According to r2SCAN, an O atom (neighbours Ga at 1.88 Å (which has 4 O), Zn at 1.94 Å (4 O), In at 2.22 Å (5 O), In at 2.52 Å (6 O); 2.63 Å from the defect) at an O vacancy holding one H (charge +1; as H on metal; the missing O was bonded to 2 In, 1 Ga and 1 Zn; nearest metals Ga at 2.0 Å, Zn at 2.2 Å, In at 2.4 Å, In at 2.6 Å and In at 2.8 Å) in amorphous In-Ga-Zn oxide (In:Ga:Zn = 4:1:1) (remark: not checked against measurements; a learned potential made the glass; without the cell's charged background, about 0.2 eV higher per unit of positive charge; with the core hole its sign may differ) has an initial-state O 1s binding-energy shift (relative to its element's mean in the defect-free film) of 0.91 eV and an initial-state O 1s binding-energy shift (relative to the same atom without the defect) of 0.35 eV.
At the r2SCAN+rVV10 level, ZnO:Mg (layered hexagonal, planarity enforced, 50% of cation sites, adjacent (0001) planes filled sequentially) (no external stress, supercell composition Zn24Mg24O48) (remark: not checked against measurements) shows a lattice constant a of 3.455 Å and a lattice constant c of 4.275 Å.
At the rev-vdW-DF2//r2SCAN+rVV10 level, the ligand transfer O* + TiF4 → O-TiF3* + F*, which hands F to a top Hf atom (originally bonded to 6 O) on bare monoclinic HfO2(-111) (1.31 nm² cell) (remark: not checked against measurements; a higher saddle may lie on the way; the barrier may be largely the molecule's release from another site) shows an activation barrier (from the adsorbed state) of 0.24 eV, a transition-state energy (relative to the separated reactants) of -2.16 eV, a reverse barrier of 0.08 eV and an overall barrier (largest rise from any state to a later one) of 0.24 eV.
At the transition-state theory on rev-vdW-DF2//r2SCAN+rVV10 level, the reaction MoCl5 → MoCl4* + Cl* at a full inhibitor layer of 1-hexyne (bound by BuCCH → C6H9* + ½ H2; 5.6 per nm²) on bare TiN(100) (1.78 nm² cell, gas at 10 Pa) (remark: not checked against measurements; from a constrained structure, not a true saddle; the inhibitors move aside, over an unknown barrier; the rate leaves out the wait in a deeper state, so may be far too fast; the top may be a constrained point on the way into the layer; with estimated vibrations) shows a log10 of the reverse rate constant in s⁻¹ (400 °C) of -6.9 and a log10 of the reaction probability per collision (400 °C) of -7.9.
At the r2SCAN+rVV10 on rescaled rev-vdW-DF2 geometries level, the (112) slab of tetragonal MoSi2 with one W atom substituted at the Mo site 5.0 Å below its Si-terminated surface (remark: the same calculation in rev-vdW-DF2 missed its lab check on pure metals) shows a substitution energy (W taken from solid W, Mo returned to solid Mo) of 0.49 eV.
According to r2SCAN, one extra H2O molecule (intact or dissociated into two OH groups) in amorphous In-Ga-Zn-O (In:Ga:Zn = 3:2:1) (at a site beside a void where it rests at charge 0 as two hydroxyls, with O bonded to Ga at 1.96 Å, In at 2.11 Å, and O bonded to Ga at 2.01 Å, Zn at 2.15 Å, In at 2.28 Å, Fermi level at the conduction band minimum, against water vapour) (remark: a learned potential made the glass; not checked against measurements, and a related check on crystals missed; without dispersion; one site in one model) has a formation energy (charge 0) of -1.54 eV.
According to r2SCAN, a vacancy of O next to a vacancy of O in alpha-SnO in P4/nmm (charge 0, atom: O with 4 Sn at 2.21 to 2.26 Å, 2.6 Å from the defect) (remark: the vacancy's electrons may be shared out unevenly) has a Bader charge of O (ground state) of -1.32 e and a change in the Bader charge of O (from the perfect crystal) of 0.00 e.
At the r2SCAN ΔSCF on r2SCAN+rVV10 geometries level, an N atom (in F4H2NW; bonded to 2 H and W) of the adsorbed product of the step O-WF5* + NH3 → O-WF4(NH2)* + HF (earlier: WF6 binds at O-H and loses F as HF) on α-cristobalite SiO2(101) with 4.9 single silanols per nm² (coverage 0.61 per nm²) (remark: not checked against measurements; the product may have lower forms) shows a core-level N 1s binding-energy shift (relative to N bonded to 3 H in gaseous NH3) of -0.84 eV, an initial-state part of the N 1s shift (relative to N bonded to 3 H in gaseous NH3) of 1.73 eV and a final-state (screening) part of the N 1s shift (relative to N bonded to 3 H in gaseous NH3) of -2.57 eV.
At the PBEsol + Boltzmann transport with a constant relaxation time level, InCu2La2 in P4/mbm (r2SCAN-relaxed structure) (remark: the same calculation in r2SCAN missed its lab check on Hall coefficients for a constant mean free path; the mean Hall coefficient's sign depends on the scattering that is assumed) shows an ordinary weak-field Hall coefficient at 295 K (negative if electron-like) (field along a) of -1.42 ×10⁻¹⁰ m³/C, an ordinary weak-field Hall coefficient at 295 K (negative if electron-like) (field along c) of -0.231 ×10⁻¹⁰ m³/C and an ordinary weak-field Hall coefficient at 295 K (negative if electron-like) (averaged over directions) of -1.02 ×10⁻¹⁰ m³/C.
At the r2SCAN+rVV10 level, a rearranged form of bare C54-TiSi2(001), after adsorbing 11.5 H per nm² (1.57 nm^2 surface supercell) (remark: a rebuilt layer, which a real surface needn't reach) shows a work function of 4.29 eV and a change in work function from the unmodified surface of -0.21 eV.
At the HSE06 on r2SCAN geometries level, a Zn atom (neighbours O at 1.82, 1.90 and 2.18 Å; nearest metal Ga at 2.75 Å; 1.68 Å from the defect) at an O vacancy (charge +1; the missing O was bonded to 1 In, 1 Ga and 1 Zn; nearest metals Zn at 1.7 Å, Ga at 2.1 Å, In at 2.5 Å, Ga at 3.2 Å and Ga at 3.5 Å) in a-InGaZnO4 obtained at a quenching rate of 270 K ps⁻¹ (remark: not checked against measurements; a learned potential made the glass; the isotropic part lacks core polarization; this form is never the stable one in HSE06) shows an isotropic ⁶⁷Zn hyperfine coupling of 118 MHz, a principal ⁶⁷Zn hyperfine value (smallest in size) of 106 MHz, a principal ⁶⁷Zn hyperfine value (middle in size) of 112 MHz and a principal ⁶⁷Zn hyperfine value (largest in size) of 137 MHz.
According to r2SCAN ΔSCF on r2SCAN+rVV10 geometries, a surface Ta atom (bonded to 5 N, and to F and Mo of the adsorbate; 0.2 Å below the adsorbate-free surface's top heavy atom) beside reacted MoF6 (split into F5Mo (on N and Ta) and F (on Ta)) on adsorbate-free cubic-phase TaN(100) with structural distortion (0.65 nm⁻² coverage) (remark: its lab check passed, but had no case like this; the thin slab distorts; the surface is metastable, as it has a lower form; the slab is probably too thin, so it may be 0.4 eV off; its calibration, in a metal, may not carry over; other products may be lower) has a core-level Ta 4f7/2 binding energy (from the Fermi level, calibrated to one measured line) of 24.42 eV.
According to r2SCAN, ZrTe in P-6m2 (r2SCAN-relaxed structure) (remark: its Fermi surface is small, so slight doping could change this greatly) has a mean Fermi velocity of 3.39 ×10⁵ m/s.
At the r2SCAN+rVV10 level, a shorted capacitor of polar (Pca21) HfO2 (001) between Hf(0001) electrodes (8 cation planes thick, hcp Hf strained to fit the film, abrupt single-domain model, polarization counted from cubic fluorite, planes counted from the interface that the polarization points away from) (remark: not checked against measurements; the electrode is strained by up to 5.6%) shows a density of states at the Fermi level in cation plane 1 of 0.094 per eV per cation, a density of states at the Fermi level in cation plane 2 of 0.0034 per eV per cation, a density of states at the Fermi level in cation plane 3 of 0.00038 per eV per cation, a density of states at the Fermi level in cation plane 4 of 4.2e-05 per eV per cation, a density of states at the Fermi level in cation plane 5 of 0.00012 per eV per cation and a density of states at the Fermi level in cation plane 6 of 0.0017 per eV per cation.
At the B2GP-PLYP-D3(BJ)//ωB97X-D3(BJ) level, the gas-phase dissociative ionization e⁻ + MoF5(SMe) → MoF4(SMe) + F⁺ + 2 e⁻ (remark: not checked against measurements) shows a thermochemical threshold energy at 0 K of 20.59 eV.
According to r2SCAN + transition-state theory with r2SCAN vibrations, the vacancy left by removing one Sc atom from the Sc/Si-terminated (001) surface of CrB-type ScSi (ideal truncation of the bulk crystal) (remark: this method missed its lab check on pure metals' adatoms; a lower path may exist) has a log10 of the defect's own diffusion coefficient in cm²/s at 300 °C (across [100]) of -25.8, a log10 of the surface mass-transport diffusivity δD in cm³/s at 100 °C (across [100], stoichiometric crystal) of -62.2, a log10 of the surface mass-transport diffusivity δD in cm³/s at 300 °C (across [100], stoichiometric crystal) of -43.5 and a log10 of the surface mass-transport diffusivity δD in cm³/s at 400 °C (across [100], stoichiometric crystal) of -38.3.